gaseous SiCl2(NCMe)⁺, doublet, cation of: (acetonitrile)dichlorosilicon | ωB97X-D3(BJ) | Si–Cl interatomic distance (central atom to ligand) 1.998 Å | R_Si–N 1.838 Å | Cl–Si–Cl angle 116 degrees | chlorine–silicon–nitrogen angle 103 degrees
gaseous SiCl2(OH2) | PBE0-D3(BJ) | Si-Cl bond length (central atom to ligand) 2.144 Å | Si-O bond length (central atom to ligand) 2.090 Å | partial charge on the central Si from IAO population analysis 0.58 e | central-atom Si charge from Bader charge analysis 1.53 e
the transition state of the gas-phase protolysis SiCl4 + HN(CH3)2 → SiCl3N(CH3)2 + HCl, singlet path | ωB97X-D3(BJ) | length of the breaking Si–Cl bond 2.96 Å | Mayer bond order of the breaking Si–Cl bond 0.28 | length of the breaking H–N bond 1.10 Å | Mayer bond order of the breaking H–N bond 0.69 | d(Si–N) of the forming bond 1.83 Å | Mayer bond order (MBO) of the Si–N bond being formed 0.91
product complex (PC) for the silylation TaCl$_5$(g) + Si$_2$Cl$_6$(g) → Ta(SiCl$_3$)Cl$_4$(g) + SiCl$_4$(g), multiplicity: singlet | ωB97X-D3(BJ) | Si–Cl separation for the bond created by the reaction 2.03 Å | Mayer bond order of the Si–Cl bond formed in the reaction 1.19
first-order saddle point on the gas-phase ligand-exchange pathway from SiH$_2$Cl$_2$ + Zn(C$_2$H$_5$)$_2$ to SiH$_2$ClCH$_2$CH$_3$ + Zn(C$_2$H$_5$)Cl, on the singlet surface | ωB97X-D3(BJ) | length of the breaking Si–Cl bond 2.14 Å | Mayer bond order of the breaking Si–Cl bond 0.93 | length of the breaking Zn–C bond 2.11 Å | Mayer bond order of the breaking Zn–C bond 0.52 | d(Si–C) of the forming bond 2.28 Å | Mayer bond order (MBO) of the Si–C bond being formed 0.54
the gas-phase silylation SiHCl3 + SiH4 → SiH3SiHCl2 + HCl | ωB97X-D3(BJ) | length of the reacting Si–Cl bond in the first reactant 2.03 Å | Mayer bond order of the reacting Si-Cl bond in the first reactant 1.22 | Si Hirshfeld charge (first reactant) 0.35 e | d(H–Si) of the reacting bond in the second reactant 1.48 Å | second-reactant Mayer bond order for the H–Si bond that undergoes reaction 0.96
pre-reaction adduct of MoCl$_5$ with the OSiH$_2$OSiH$_2$OSiH$_2$ ring en route to Mo(OSiH$_2$OSiH$_2$OSiH$_2$Cl)Cl$_4$ in the gas phase, doublet; second reactant: a molecular model of a siloxane ring of three Si; surface modeled: silica | ωB97X-D3(BJ) | Si–Cl separation for the bond created by the reaction 3.13 Å | Mayer bond order of the Si–Cl bond formed in the reaction 0.08
gaseous SiCl(NH2), name: amidochlorosilicon | ωB97X-D3(BJ) | R_Si–Cl 2.100 Å | R_Si–N 1.700 Å | chlorine–silicon–nitrogen angle 98 degrees
the product complex of the gas-phase ligand exchange SiCl4 + AlI3 → SiCl3I + AlClI2, singlet | ωB97X-D3(BJ) | Si–Cl distance (bond broken in the reaction) 3.84 Å | MBO of the Si–Cl bond that breaks in the reaction 0.00 | Al–I distance (bond broken in the reaction) 2.78 Å | MBO of the Al–I bond that breaks in the reaction 0.46 | Si–I separation for the bond created by the reaction 2.44 Å | Mayer bond order of the Si–I bond formed in the reaction 1.05
first-order saddle point on the gas-phase ligand-exchange pathway from SiHCl$_3$ + SiH$_3$N(CH$_3$)$_2$ to SiHCl$_2$N(CH$_3$)$_2$ + SiH$_3$Cl, on the singlet surface | ωB97X-D3(BJ) | d(Si–Cl) of the forming bond 2.33 Å | Mayer bond order (MBO) of the Si–Cl bond being formed 0.66
gaseous SiCl(OSiH3)⁻, doublet, anion of: chloro(siloxo)silicon | ωB97X-D3(BJ) | Si–Cl interatomic distance (central atom to ligand) 2.262 Å | Si–O interatomic distance (central atom to ligand) 1.726 Å | Cl-Si-O angle (at the central atom) 96 degrees
SiHCl$_3$ + SiH$_2$ → SiH$_2$ClSiHCl$_2$ (insertion, gas phase) | ωB97X-D3(BJ) | Si–Cl distance in the product (broken bond) 3.53 Å | Mayer bond order (MBO) of the cleaved Si–Cl bond in the product 0.03 | Si-Si distance (new bond in the product) 2.32 Å | Si-Si Mayer bond order (new bond in the product) 0.91 | length of the new silicon–chlorine bond in the reaction product 2.06 Å | Mayer bond order of the new Si-Cl bond in the product 1.13
gaseous SiCl2(OH)⁻, singlet, anion of: dichloro(hydroxo)silicon | ωB97X-D3(BJ) | Si–Cl interatomic distance (central atom to ligand) 2.241 Å | R_Si–O 1.694 Å | Cl–Si–Cl angle 95 degrees | smallest chlorine–silicon–oxygen angle 97 degrees | max. bond angle Cl-Si-O 98 degrees
transition state for gas-phase oxidative addition of SiH$_2$Cl$_2$ to RhCl(CO) to give Rh(SiH$_2$Cl)Cl$_2$(CO), singlet PES, step 2/2 | ωB97X-D3(BJ) | Si–Cl distance (bond broken in the reaction) 2.53 Å | MBO of the Si–Cl bond that breaks in the reaction 0.41 | Rh–Si separation for the bond created by the reaction 2.26 Å | Mayer bond order of the Rh–Si bond formed in the reaction 0.87 | Rh–Cl separation for the bond created by the reaction 2.33 Å | Mayer bond order of the Rh–Cl bond formed in the reaction 0.73
the transition state of the gas-phase ligand exchange TiCl4 + SiH(CH3)3 → TiHCl3 + SiCl(CH3)3, singlet path | ωB97X-D3(BJ) | d(Si–Cl) of the forming bond 2.44 Å | Mayer bond order (MBO) of the Si–Cl bond being formed 0.49
prereaction adduct in the vapor-phase silylation AlCl3 + Si2H6 → Al(SiH3)Cl2 + SiH3Cl, 2S+1 = 1 | ωB97X-D3(BJ) | Si–Cl separation for the bond created by the reaction 3.51 Å | Mayer bond order of the Si–Cl bond formed in the reaction 0.03